Calculated properties

## Sr2MgWO6 in Fm-3m
r2SCAN meta-GGA results
gap slope with pressure: 8.5 meV/GPa
theoretical gap slope with log volume: -1.24 eV
theoretical least direct gap slope with log volume: -1.38 eV
hydrostatic bulk modulus: 146 GPa

## triclinic C$_{18}$H$_{12}$O$_{14}$Yb$_2$ in P$\bar{1}$
r2SCAN+rVV10 results
sizes of spin moments (with spin-orbit coupling, Yb): 0.86 μB

## YMgPdGa in F-43m
r2SCAN meta-GGA results
bulk modulus: 82 GPa

## monoclinic Ba$_2$BSe$_4$ in P2$_1$/m
r2SCAN+rVV10 results
formation energy: -1.42 eV/atom